Calculated properties

zeta′-Au₅Sn, Zr_Sn center, 1 in 4
functional: TM
remark: doubtful: the cell isn't fully relaxed
substitutional energy: -1.18 eV

C₇Ta₆W (No. 2), Hᵢ[0] center, 42-atom cell
functional: r²SCAN
displacement d_max of the most displaced host atom: 0.296 Å

Co₅Mn₆Pt (No. 71), V_Co[0] center (site 1 of 3), 24-atom cell
functional: PBEsol
DOS within ~0.4 eV of EF: 0.887 states/eV per atom
spin polarization around the Fermi energy: 67.43 %
net spin magnetic moment per cell: 47.47 μ_B
largest on-site spin moment: 3.048 μ_B

(101)-oriented Ag₂Mg₃Rh surface (No. 123), 9.1 Å film
functional: rVV10
DOS within ~0.2 eV of EF: 0.366 states/eV per atom

CsHoSe₂ (No. 166)
functional: mTASK
computed VBM–CBM gap: 1.54 eV

Ta5W2VC8 (Cm), neutral C vacancy (next to 6 Ta), 48-atom cell, from the pure elements
functional: r²SCAN
E_f: 0.68 eV

(010)-oriented Al₂Cu₂Ni surface (No. 8), 5.3 Å film
functional: r²SCAN
specific surface energy: 1.88 J m⁻²

LaPdSi (P63/mmc), (11-20) surface, 6.3 Å film
functional: PBEsol
electron work function: 3.60 eV